DFT results

Crystal	Case	Theory	Remark	Width of a shear domain wall (Frenkel-Kontorova model) [nm]
stack of two identically oriented MoSe2 monolayers gliding from the AbA BcB to the AbA CaC arrangement	at -2% biaxial strain, sites lettered from the bottom, anions in capitals	r²SCAN+rVV10	this method missed its lab check	4.43
a parallel bilayer of BN sliding from Ab Bc to Ab Ca stacking	under a vertical pressure of 0.5 GPa, sites lettered from the bottom, anions in capitals	optB86b-vdW	the same calculation in r2SCAN+rVV10 missed its lab check; sensitive to the choice of valence shells	6.31